crystal, symmetry, case, theory, remark, result
SrCaRu2Ge2, P4mm, "neutral Ca-on-Sr antisite, 24-atom cell, from the pure elements", LAK, doubtful: it includes the strain energy of another functional's geometry, formation enthalpy -0.16 eV
GeSiCSn, "Pmm2, #25", "(010) surface plane, film thickness 13.2 Å", HSE12s, -, density of electronic states g(E) within roughly 0.2 eV on either side of the Fermi level 0.177 states/eV per atom
Mg2LaZn2Sn2, -, "(11-20)-oriented film, slab thickness of about 9 Å, indexed in the ordered cell, Mg atoms nearest the surface replaced with Li", PBEsol, -, work function 3.77 eV
ZrBr2I2, P-1, "neutral Cu interstitial, 30-atom cell", r2SCAN+D3(BJ), -, maximum displacement of a host atom from its unrelaxed position 0.336 Å
CaCuO2, "Cmcm, #63", "S incorporated on the O sublattice (SO) (3-fold site), 1 in every 16 substituted", r2SCAN, -, unit cell dimension a 3.370 Å; lattice parameter b 15.78 Å; lattice parameter c 3.928 Å; avg. dopant–NN distance (3 neighbors) 2.087 Å; volume change per atom 4.765 %
YPt2Cu2, "I4/mmm, #139", -, MACE-MPA-0 (machine-learned potential), -, enthalpy of formation -0.58 eV per atom
Y5Ge3, "P63/mcm, #193", "Mg incorporated on the Ge sublattice (MgGe), 1 in every 12 substituted", r2SCAN, -, substitution energy E_sub 3.23 eV
Y2Co2In, C2/c, -, r2SCAN+rVV10, -, enthalpy of formation -0.26 eV per atom
La2Ir2Pt2P3, "I-4m2, #119", "(100) surface plane, film thickness 8.2 Å", HSE06, -, calculated bandgap energy 0.00 eV
HfZrCTe, P-3m1, "(11-20) surface, 8.7 Å film", r2SCAN+SOC, -, density of electronic states g(E) within roughly 0.2 eV on either side of the Fermi level 0.562 states/eV per atom
CoNi2Cu2Al5, "P4mm, #99", "(110) surface plane, film thickness 8.2 Å", PBEsol, -, work function 4.73 eV
Ba4AuGa, "P4/mmm, #123", "Y incorporated on the Ba sublattice (YBa) (next to 5 Ba and 4 Ga), 1 in every 16 substituted", vdW-DF-cx, doubtful: it includes the strain energy of another functional's geometry, substitution energy E_sub -0.04 eV
MgTiSiO5, "P1, #1", "Cu incorporated on the Mg sublattice (CuMg) (site 2 of 2), 1 in every 4 substituted", PBEsol, -, total spin moment ms of the cell 0.999 μ_B; largest local magnetic moment (spin contribution) 0.600 μ_B
InGa3N2As2, "P3m1, #156", "(11-20) surface plane, film thickness 5.4 Å", HSE06, -, ionization potential 5.46 eV
Hf2VZn, "P4/mmm, #123", "(110) surface plane, film thickness 20.8 Å", PBEsol, doubtful, density of electronic states g(E) within roughly 0.2 eV on either side of the Fermi level 1.206 states/eV per atom; spin polarisation near the Fermi level 7.46 %; largest local magnetic moment (spin contribution) 1.314 μ_B
Sc2InS, -, "(11-20)-oriented film, slab thickness of about 9 Å, indexed in the ordered cell, S atoms nearest the surface replaced with Te", LDA, -, density of electronic states g(E) within roughly 0.2 eV on either side of the Fermi level 0.801 states/eV per atom
Sr4Cu2O4BrClI2, "Amm2, #38", -, SevenNet-0 (machine-learned potential), -, enthalpy of formation -1.94 eV per atom
GdRhSi, "Pnma, #62", "(110) surface plane, film thickness 7.3 Å", optPBE-vdW, -, magnetic moment per atom 2.38 μB/atom
LaSb, -, "(110)-oriented film, ~15 Å thick, outermost La replaced by Y", HSE03, -, density of electronic states g(E) within roughly 0.2 eV on either side of the Fermi level 0.406 states/eV per atom
In3Al4P4Sb3, "R3m, #160", "neutral interstitial Al (Al_i), calculated in a cell of 42 atoms", OFR2, -, density of electronic states g(E) within roughly 0.4 eV on either side of the Fermi level 0.180 states/eV per atom
WTi2IrO8, Cmm2, -, BLYP, -, density of electronic states g(E) within roughly 0.4 eV on either side of the Fermi level 0.262 states/eV per atom
GdCuO2, "R-3m, #166", "(11-20) surface plane, film thickness 7.2 Å", rigid-ion Morse (force field), -, γ_surf 0.84 J m⁻²
CuSn2As3, "Cc, #9", "(010) surface plane, film thickness 6.2 Å", HSE06, doubtful: it includes the strain energy of another functional's geometry, γ_surf 0.61 J m⁻²
Ag2SnSe2Te, "Cm, #8", "As incorporated on the Te sublattice (AsTe), 1 in every 6 substituted", r2SCAN, -, substitution energy E_sub 0.64 eV